Simulation summary

formula  system  functional  remark  principal ⁷⁵As hyperfine value (smallest in size) [MHz]  principal ⁷⁵As hyperfine value (middle in size) [MHz]  principal ⁷⁵As hyperfine value (largest in size) [MHz]
gallium arsenide  nearest-neighbor Va_Ga–O_As pair, charge 0, spin 1, about Cs symmetry, nucleus: As with 4 Ga at 2.45 to 2.49 Å, 6.77 Å from the atom with the most spin, mean of 2 alike  HSE  the isotropic part lacks core polarization; in a test radical the isotropic part was over 25% off the all-electron value  7.02  7.64  24.6